{"compound": "MgNi₅As₂", "space_group": "No. 71", "method": "r²SCAN", "spectral extent of optical hyperbolicity [eV]": 0.00, "avg. Im ε_inter for λ from 800 to 2500 nm": 42}
{"compound": "YPdPtZn", "space_group": "R3m", "method": "r²SCAN", "spectral extent of optical hyperbolicity [eV]": 0.00, "avg. Im ε_inter for λ from 800 to 2500 nm": 48}
{"compound": "SrAg₆In₄", "space_group": "No. 174", "method": "r²SCAN", "spectral extent of optical hyperbolicity [eV]": 0.00, "avg. Im ε_inter for λ from 800 to 2500 nm": 48}
{"compound": "Ag₅Zn₄Al", "space_group": "No. 123", "method": "r²SCAN", "spectral extent of optical hyperbolicity [eV]": 0.00, "avg. Im ε_inter for λ from 800 to 2500 nm": 12}
{"compound": "SrRhPtAl₅", "space_group": "No. 44", "method": "r²SCAN", "spectral extent of optical hyperbolicity [eV]": 0.00, "avg. Im ε_inter for λ from 800 to 2500 nm": 36}
{"compound": "Y₂Ni₄GeSi₃", "space_group": "No. 115", "method": "r²SCAN", "spectral extent of optical hyperbolicity [eV]": 0.00, "avg. Im ε_inter for λ from 800 to 2500 nm": 28}
{"compound": "Hf₃RhC", "space_group": "No. 63", "method": "r²SCAN", "spectral extent of optical hyperbolicity [eV]": 0.00, "avg. Im ε_inter for λ from 800 to 2500 nm": 37}
{"compound": "BaMg₆Si₂", "space_group": "No. 123", "method": "r²SCAN", "spectral extent of optical hyperbolicity [eV]": 0.00, "avg. Im ε_inter for λ from 800 to 2500 nm": 30}
{"compound": "Zr₂Ag₃Al₂", "space_group": "No. 65", "method": "r²SCAN", "spectral extent of optical hyperbolicity [eV]": 0.00, "avg. Im ε_inter for λ from 800 to 2500 nm": 37}
{"compound": "Ba₃Pt₄Sn₄", "space_group": "No. 71", "method": "r²SCAN", "spectral extent of optical hyperbolicity [eV]": 0.00, "avg. Im ε_inter for λ from 800 to 2500 nm": 30}
{"compound": "Y8SiTe3Se3", "space_group": "R-3m", "method": "r2SCAN+rVV10", "spectral extent of optical hyperbolicity [eV]": 0.00, "avg. Im ε_inter for λ from 800 to 2500 nm": 21}
{"compound": "Sc₂Cu₇", "space_group": "No. 166", "method": "r²SCAN", "spectral extent of optical hyperbolicity [eV]": 0.00, "avg. Im ε_inter for λ from 800 to 2500 nm": 37}